{"formula": "SiO2/Si(111) stack (structure 2)", "case": "Si atom (bonded to 3 O at 1.59 to 1.89 Å and 1 Si at 2.35 Å; 3.3 Å from the defect's centre; 0.6 Å into the amorphous SiO2 from the interface) at a Si dangling bond (backed by three O) (charge +1; 1.0 Å into the amorphous SiO2 from the interface) in a stack", "xc": "HSE06 ΔSCF", "remark": "atoms' shifts narrowly missed their lab check; one small model of the interface; the frozen core made Si's shifts 12% too large in test molecules", "core-level Si 2p binding-energy shift (relative to the same atom without the defect) [eV]": 1.24}
{"formula": "zinc blende Si0.5Ge0.5", "case": "Pt-for-Si substitution, an ordered alloy, charge -2, atom: Si with 4 Ge at 2.34 to 2.40 Å, 4.0 Å from the defect", "xc": "r²SCAN ΔSCF", "remark": "such values missed their lab check; metastable, as the same atoms form a lower defect; the ground state's spin is unsure; one k-point can split like atoms by about 0.3 eV; the frozen core may make Si's shifts 10 to 20% too large", "core-level Si 2p binding-energy shift (relative to the perfect crystal) [eV]": -0.69, "initial-state part of the Si 2p shift (relative to the perfect crystal) [eV]": -0.67, "final-state (screening) part of the Si 2p shift (relative to the perfect crystal) [eV]": -0.02}
{"formula": "Si4O5N2 on Si(001)", "case": "Si atom (bonded to 1 O at 1.68 Å and 3 Si at 2.33 to 2.44 Å; bonded to the added O; 0.9 Å into the Si from the interface) at a Si dangling bond (backed by three Si, a model of the Pb1 centre) with added O (charge +1; 0.5 Å into the Si from the interface) in a stack", "xc": "PBEsol ΔSCF on HSE06 geometries", "remark": "atoms' shifts narrowly missed their lab check; one small model of the interface; the frozen core made Si's shifts 12% too large in test molecules", "core-level Si 2p binding-energy shift (relative to the mean line inside the Si without the defect) [eV]": 1.30, "initial-state part of the Si 2p shift (relative to the mean line inside the Si without the defect) [eV]": 0.98, "final-state (screening) part of the Si 2p shift (relative to the mean line inside the Si without the defect) [eV]": 0.32}
{"formula": "fully strained Si0.75Ge0.25 epilayer on (001)-oriented silicon", "case": "Si atom (bonded to 3 Si at 2.35 Å and 1 Ge at 2.39 Å; 2.4 Å from the defect's centre; 7.6 Å into the Si0.75Ge0.25 from the other interface) at interstitial H (charge -1; 7.8 Å into the Si0.75Ge0.25 from the interface) in a stack", "xc": "PBEsol ΔSCF on HSE06 geometries", "remark": "atoms' shifts narrowly missed their lab check; one small model of the interface; the frozen core made Si's shifts 12% too large in test molecules", "core-level Si 2p binding-energy shift (relative to the same atom without the defect) [eV]": -0.28, "initial-state part of the Si 2p shift (relative to the same atom without the defect) [eV]": -0.28, "final-state (screening) part of the Si 2p shift (relative to the same atom without the defect) [eV]": 0.00}
{"formula": "Hf0.5Zr0.5O2/SiO2 on Si(001)", "case": "Si atom (bonded to 1 O at 1.70 Å and 2 Si at 2.42 to 2.43 Å; 0.0 Å from the defect's centre; 0.1 Å into the Si from the Si/SiO2 interface at the channel's lower face) at a Si dangling bond (backed by two Si and one O) (charge -1; 0.1 Å into the Si from the Si/SiO2 interface at the channel's lower face) in a stack", "xc": "r²SCAN ΔSCF on HSE06 geometries", "remark": "atoms' shifts narrowly missed their lab check; one small model of the interface; the frozen core made Si's shifts 12% too large in test molecules", "core-level Si 2p binding-energy shift (relative to the same atom without the defect) [eV]": -1.61}
{"formula": "SiO2/4H-SiC(1-100) interface", "case": "Si atom (bonded to 3 C at 1.99 to 2.00 Å; 0.0 Å from the defect's centre; at the interface) at a Si dangling bond (backed by three C) (charge -1; at the interface) in a stack", "xc": "HSE06 ΔSCF", "remark": "atoms' shifts narrowly missed their lab check; one small model of the interface; the frozen core made Si's shifts 12% too large in test molecules", "core-level Si 2p binding-energy shift (relative to the mean line inside the 4H-SiC without the defect) [eV]": -2.20}
{"formula": "SiO2 on the polar faces of GaN", "case": "added Si atom (bonded to 3 N at 1.69 to 1.72 Å; 1.3 Å into the GaN from the interface at the Ga face (0001) of GaN) at a Ga dangling bond (backed by three N) with Si in place of the Ga (charge +2; 1.3 Å into the GaN from the interface at the Ga face (0001) of GaN) in a stack", "xc": "r²SCAN ΔSCF on HSE06 geometries", "remark": "atoms' shifts narrowly missed their lab check; one small model of the interface; the frozen core made Si's shifts 12% too large in test molecules; includes this model's interface dipole", "core-level Si 2p binding-energy shift (relative to the mean line inside the amorphous SiO2 without the defect) [eV]": 0.67}
{"formula": "HfO2/SiO2 on Si(001)", "case": "Si atom (bonded to 1 O at 1.61 Å and 3 Si at 2.32 to 2.33 Å; bonded to the added O; 5.6 Å into the Si from the Si/SiO2 interface at the channel's upper face) at interstitial O (charge 0; 6.5 Å into the Si from the Si/SiO2 interface at the channel's upper face) in a stack", "xc": "r²SCAN ΔSCF on HSE06 geometries", "remark": "atoms' shifts narrowly missed their lab check; one small model of the interface; the frozen core made Si's shifts 12% too large in test molecules", "core-level Si 2p binding-energy shift (relative to the same atom without the defect) [eV]": 0.57}
{"formula": "amorphous HfO2/amorphous SiO2 heterostructure", "case": "Si atom (bonded to 4 O at 1.59 to 1.72 Å; 3.8 Å from the defect's centre; 1.7 Å into the amorphous SiO2 from the interface) at an O vacancy with added H (charge +3; 0.9 Å into the amorphous HfO2 from the interface) in a stack", "xc": "r²SCAN ΔSCF on HSE06 geometries", "remark": "atoms' shifts narrowly missed their lab check; one small model of the interface; includes a wider rearrangement of the stack; atoms move off their sites; the passivant doesn't stay bonded at the defect; the frozen core made Si's shifts 12% too large in test molecules", "core-level Si 2p binding-energy shift (relative to the same atom without the defect) [eV]": 1.72}
{"formula": "cubic BN", "case": "S-for-N substitution complexed with a Si-for-B substitution, charge 0, atom: Si with 3 N at 1.64 to 1.74 Å, 1 B at 1.92 Å and 1 S at 2.12 Å, part of the defect", "xc": "r²SCAN ΔSCF", "remark": "such values missed their lab check; the frozen core may make Si's shifts 10 to 20% too large", "core-level Si 2p binding-energy shift (relative to Si on B's site at charge +1) [eV]": -2.86, "initial-state part of the Si 2p shift (relative to Si on B's site at charge +1) [eV]": -2.46, "final-state (screening) part of the Si 2p shift (relative to Si on B's site at charge +1) [eV]": -0.40}
{"formula": "monoclinic HfO2", "sg": "No. 14", "case": "Ba-for-Hf substitution complexed with a Si-for-Hf substitution, charge -2, atom: Si with 5 O at 1.65 to 1.89 Å, part of the defect", "xc": "HSE06 ΔSCF on r²SCAN geometries", "remark": "such values missed their lab check; the frozen core may make Si's shifts 10 to 20% too large", "core-level Si 2p binding-energy shift (relative to Si on Hf's site at charge 0) [eV]": -0.46}
{"formula": "amorphous Al2O3 on amorphous SiO2", "case": "Si atom (bonded to 3 O at 1.61 to 1.64 Å and 1 Si at 2.44 Å; 1.4 Å from the defect's centre; 4.3 Å into the amorphous SiO2 from the interface) at an O vacancy (charge 0; 4.8 Å into the amorphous SiO2 from the interface) in a stack", "xc": "PBEsol ΔSCF on HSE06 geometries", "remark": "atoms' shifts narrowly missed their lab check; one small model of the interface; the frozen core made Si's shifts 12% too large in test molecules", "core-level Si 2p binding-energy shift (relative to the mean line inside the amorphous SiO2 without the defect) [eV]": -0.66, "initial-state part of the Si 2p shift (relative to the mean line inside the amorphous SiO2 without the defect) [eV]": -0.14, "final-state (screening) part of the Si 2p shift (relative to the mean line inside the amorphous SiO2 without the defect) [eV]": -0.52}